Mo₃S₄Se₂ (space group Cm), external pressure of 4 GPa by evGW0@PBEsol -> calculated min. direct gap 1.452 eV
Ba₅Ga (space group P4/mmm) by DFT-HSE06 -> calculated energy band gap 0.00 eV
LaScAl2O6 (space group P4/mmm), at 6 GPa by DFT-PBEsol -> harmonic average of the effective mass of holes over crystal directions 0.818 m_0
Ba₂AlGaSn₂H₂ (space group P3m1) by PET-OMAD-S (machine-learned potential) -> V/N 23.3 Å³/atom
BaAu2Al2 (space group P4/nmm), at 0.5 GPa by PET-MAD-S 1.6 (machine-learned potential) -> V/N 22.5 Å³/atom
MgTiAu₄ (space group Cmmm) by DFT-PBEsol -> V/N 16.7 Å³/atom
TaAu₂ (space group Immm) by BEEF-vdW -> calculated energy band gap 0.00 eV
Mg3Al2O6 (space group R3m) by GW (G0W0 from HSE06) -> calculated energy band gap 6.52 eV
BeZnPb2As4 (space group I-42m) by MACE-MPA-0 (machine-learned potential) -> bulk modulus B 59 GPa
WAlO₄ (space group Cmmm) by DFT-PBEsol -> DOS within ~0.4 eV of EF 0.201 states/eV per atom
Rb₂TeCl₄Br₂ (space group I4/mmm) by DFT-PBEsol -> E_form -1.29 eV per atom
TaV2Cr4Mo (space group Pmmm) by MACE-MPA-0 (machine-learned potential) -> min. optical phonon freq. at Γ (imag. as negative) 120.3 cm⁻¹
Cr₃Pt₄Cu (space group P4/mmm) by SevenNet-l3i5 (machine-learned potential) (remark: not the ground state) -> V/N 13.8 Å³/atom
TaRuCoGa (space group F4̄3m), (111)-plane biaxial strain: +1% by DFT-r2SCAN -> DOS within ~0.2 eV of EF 0.332 states/eV per atom, Fermi-surface average of vF 3.858 10⁵ m/s, spin polarization near the Fermi level 96.57 %, largest atomic spin magnetic moment 1.169 μ_B, μ_orb of the most magnetic element 0.047 μ_B, strain energy 3.689 meV per atom
Mg₇Bi₂ (space group P3̄1m), cell parameters taken from In₇Bi₂ by HLE17 -> calculated energy band gap 0.00 eV
Nb₅Mn₄Co (space group P4/mmm) by PET-OMat-S (machine-learned potential) -> E_form -0.11 eV per atom